Simulation summary

DD-r2SCAN gives a molybdenum substitutional in c-Si (energetically preferred configuration in each charge state) a relaxation volume of the defect with charge 0 of 6.1 Å3, a formation energy sensitivity to equibiaxial tensile strain in the (001) plane for the defect with charge 0, ∂E<sub>form</sub>/∂ε of -48 meV/% and a strain coefficient of the formation energy for uniaxial stress along [110], tension positive, charge state q = 0 of -22 meV/%.
rev-vdW-DF2 predicts that N<sub>2</sub>H<sub>4</sub>(ad) on a Ru(0001) slab preloaded with 2.5 acac ligands per nm² (1.59 nm² cell, acac: acetylacetonate) has a shortest N–Ru bond length between adsorbate and surface of 2.13 angstrom, a longest intra-adsorbate N-H bond length of 1.04 angstrom and a r(N–N) within the adsorbate of 1.46 angstrom.
harmonic transition-state theory on RPBE//rev-vdW-DF2 gives the reaction Al(CH3CH(CH2)CH3)3Cl* → Al(CH3CH(CH2)CH3)3* + Cl* on Al/Ir-terminated IrAl(110) (remark: the barrier may be far too high, as the path may not begin at the reactant's lowest pose; only an estimate, as no saddle converged) a log10 of the backward rate constant in site⁻¹ s⁻¹ at 300 °C and unit coverages of 1.8.
transition-state theory on HSE06-D3(BJ)//r2SCAN+rVV10 predicts that (ethylcyclopentadienyl)(pyrrolyl)ruthenium adsorbed on a full inhibitor layer of acetylacetone (enol) (bound by Hacac + NH2* → C5H7O2* + NH3; 3.4 per nm²), less one molecule per cell, on amorphous Si<sub>3</sub>N<sub>4</sub> with 4.3×10¹⁴ cm⁻² NH<sub>2</sub> and 4.3×10¹⁴ cm⁻² NH (surface cell area 1.16 nm², p = 10 Pa) (remark: not checked against measurements; one patch of a glass that a learned potential made; the slab has a lower form; with estimated vibrations) has a log10 of the equilibrium fractional coverage by the intact molecule at 250 °C, ignoring reactions of -7.1.
r2SCAN+rVV10 gives the reaction SiCl2(g) + H* → SiHCl2* (insertion in a surface bond) at a surface Sn atom next to Ge on hydrogen-passivated germanium (001) surface with 2×1 periodicity (2.56 nm² surface cell) a Si–Sn distance for the bond formed in the reaction, in the product of 2.58 angstrom and a Si–H distance for the bond formed in the reaction, in the product of 1.48 angstrom.
optB88-vdW//rev-vdW-DF2 gives Ru(tmm) adsorbed on Al-terminated RuAl(100) precovered with 1.9 tmm per nm² (1.07 nm² cell, tmm: trimethylenemethane) (remark: the same calculation in rev-vdW-DF2 missed its lab check on clean surfaces) a formation energy E<sub>f</sub> with respect to solid ruthenium and gaseous CH<sub>4</sub> and H<sub>2</sub> of 3.77 eV and a ΔE<sub>ads</sub> relative to the clean surface (positive = weaker adsorption) of -0.11 eV.
LAK gives rock-salt TiC (Fm-3m) (r2SCAN structure) a G/A (ballistic) across (001) of 0.306 ×10¹⁵ S/m², a G/A (ballistic) across (110) of 0.323 ×10¹⁵ S/m² and a G/A (ballistic) across (111) of 0.337 ×10¹⁵ S/m².
r2SCAN+rVV10 predicts that polar Pca2₁ HfO<sub>2</sub> containing Gd on 6.25% of cation sites together with compensating O-site vacancies on 1.56% of O sites (ε<sub>biax</sub> = -3%, (001) film, one Hf<sub>30</sub>Gd<sub>2</sub>O<sub>63</sub> SQS, monodomain, axes: 1 long, 3 along P (P = 0 in fluorite)) (remark: not checked against measurements) has an elastic stiffness coefficient c44 (Voigt notation) of 96 GPa, an elastic stiffness coefficient c55 (Voigt notation) of 100 GPa and an elastic stiffness coefficient c66 (Voigt notation) of 147 GPa.
scalar-relativistic MP2 predicts that an isolated V⁰–W⁰ atom pair (ΔE = E<sub>pair</sub> − ΣE_atom, lowest electronic state identified) (remark: not checked against measurements; lacks spin-orbit coupling, which matters here; far from CCSD(T), as second order isn't enough) has an interaction energy at a separation of 1.2 Å of 34.05 eV, an interaction energy at a separation of 1.3 Å of 14.82 eV, an interaction energy at a separation of 1.4 Å of 3.096 eV, an interaction energy at a separation of 1.5 Å of -3.959 eV and an interaction energy at a separation of 1.6 Å of -7.948 eV.
HSE06-D3//r2SCAN+rVV10 predicts that MeCHO adsorbed on amorphous HfO2 with 6.7 OH per nm² (0.84 intact molecules per nm²) (remark: not checked against measurements; one small patch, and a learned potential made the glass; a bond of the surface opens) has a binding energy to the surface (negative if bound) of -1.22 eV.
rev-vdW-DF2 predicts that the transfer of one hydrogen atom from adsorbed Mo(NH<sub>2</sub>)I<sub>4</sub> to the Mo/N-terminated β-Mo<sub>2</sub>N(001) surface to leave adsorbed Mo(NH)I<sub>4</sub> has a length of the breaking N-H bond in the transition state of 1.50 angstrom, an absolute value of the transition-state imaginary frequency, frozen slab of 1194 cm-1, a net Bader charge of the adsorbate at the transition state of -1.23 e and a ZPE correction to the forward barrier of -0.24 eV.
rev-vdW-DF2 gives CCHCHCHCHC adsorbed on Si-terminated C54-TiSi2(111) (remark: this method missed its lab check) a formation energy relative to CH<sub>4</sub>(g) and H<sub>2</sub>(g) of 7.22 eV.
PBEsol predicts that randomly distributed substitutional Al on Ta sites in Ta (Im-3m, cubic) (concentration of 3.0 per 100 host sites) has a DOS at E<sub>F</sub> of 1.2 states/(eV atom).
rev-vdW-DF2 on r2SCAN+rVV10 geometries predicts that one NH3 molecule in amorphous sp²-bonded BN (at one cell's bottleneck, in a ring of 7 B and 7 N atoms, centred 1.29 Å from the nearest atom of the undisturbed glass, closest contact N to B 1.45 Å) (remark: not checked against measurements; the glass is a bond-switching model; bonds of the glass change; for the intact gas, which may also react with the glass; a lower path may be missing) has an activation energy for permeation, from the gas phase to the top of the easiest path through the glass of 2.84 eV and a diffusion activation energy E<sub>D</sub> (maximum along the most favourable pathway through the glass, measured from the most stable site) of 4.26 eV.
LAK on r2SCAN geometries predicts that an O atom (bonded to 2 In, 1 Ga and 1 Zn; to 1 In, 1 Ga and 1 Zn without the defect; 3.54 Å from the defect) at an O vacancy (charge +2; the missing O was bonded to 2 In and 1 Zn; nearest metals Zn at 2.0 Å, In at 2.3 Å, In at 2.6 Å, Ga at 3.2 Å and Zn at 3.3 Å) in non-crystalline In–Ga–Zn oxide with [In]:[Ga]:[Zn] = 3:1:2 (remark: such values missed their lab check; a learned potential made the glass; the sign means little, as η is near 1) has a ¹⁷O NMR quadrupolar coupling parameter C_Q of -1.97 MHz.
RPBE//rev-vdW-DF2 predicts that CH3C(C)CH2 adsorbed on Al-terminated Al3Ta(110) (remark: the same calculation in rev-vdW-DF2 missed its lab check) has a formation energy relative to CH<sub>4</sub>(g) and H<sub>2</sub>(g) of 5.36 eV.